monoclinic InSi9C10 (Pm) (close dopant pair) was studied in AM05 (remark: doubtful: it includes the strain energy of another functional's geometry), where its binding energy E_b of the defect pair (negative for attraction) equals -0.446 eV. Within PBEsol, a (100)-oriented monoclinic Pt4GeSi surface (C2/m) (film 6.6 angstroms in thickness) is found to have an average nearest-neighbor distance of 2.404 Å, a height difference between the highest and lowest nuclei in the film of 4.349 Å and a minimum interatomic distance of 2.336 Å. a (110)-oriented tetragonal Fe2Co2PtNi surface (P4/mmm) (film 6.1 angstroms in thickness) was studied in PBE, where its vacuum work function equals 4.90 eV. Within rev-vdW-DF2, a (001)-oriented orthorhombic TiCoSi surface (Pnma) (film 3.4 angstroms in thickness) is found to have a vacuum work function of 3.92 eV. Within PBEsol, a (11-20)-oriented hexagonal HfMoN2 surface (P-6m2) (film 4.5 angstroms in thickness) is found to have an average DOS within approximately ±0.2 eV of the Fermi level of 0.585 states/eV per atom. cubic KRbMn2F6 (Fm-3m) was studied in PBEsol+U (remark: not the ground state), where its magnetization M equals 1.00 μB per atom. GaAlN2 (P3m1) was studied in SCAN (remark: doubtful: it includes the strain energy of another functional's geometry), where its formation energy from the elements equals -1.16 eV/atom. A sheet of Hf2SnS3O3 was studied in PBEsol (remark: doubtful), where its IP equals 5.82 eV. As substituting for N in wurtzite AlN (P63mc) (1 in 18) was studied in HSE06@PBE, where its calculated maximum bandgap in the neighbourhood of the Fermi energy equals 3.868 eV and its calculated ε(lowest unoccupied) − ε(highest occupied) equals 3.868 eV. Experimentally, undoped AlN (2H, P63mc) has a band gap of 6.2 eV (direct). Within PET-MAD-S 1.6 (machine-learned potential), a neutral B interstitial in LiHg3 (P63/mmc) (under +1.2% of biaxial strain in the (0001) plane, 24-atom cell, Hg-rich) is found to have an E_f of 2.52 eV. Within PBEsol, a (11-20)-oriented rhombohedral InGaZnO4 surface (R3m) (film 8.2 angstroms in thickness) is found to have a CBM depth below vacuum of 4.53 eV. Within rev-vdW-DF2, α-GeSe (Pnma) (remark: doubtful) is found to have a hole effective mass (harmonic mean over directions) of 0.333 m0. The neutral V_Sb defect (next to 1 Al and 3 Ga) in orthorhombic Ga2Al3Sb5 (Imm2) (relative to the pure elements, supercell of 30 atoms) was studied in SevenNet-0 (machine-learned potential), where its E_f equals 2.01 eV. Within WC, a (110)-oriented orthorhombic In2NP surface (Pmc21) (film 13.3 angstroms in thickness) is found to have a CBM depth below vacuum of 4.54 eV. a (100)-oriented monoclinic Hf4PtCd surface (C2/m) (film 22.6 angstroms in thickness) was studied in PBEsol, where its average nearest-neighbor distance equals 2.873 Å, its height difference between the highest and lowest nuclei in the film equals 20.44 Å and its minimum interatomic distance equals 2.737 Å. a (110)-oriented cubic LiI surface (Fm-3m) (film 4.2 angstroms in thickness) was studied in RPBE, where its CBM depth below vacuum equals 1.98 eV. When LiI (Fm-3m) is measured, the electron affinity is 1.4 eV.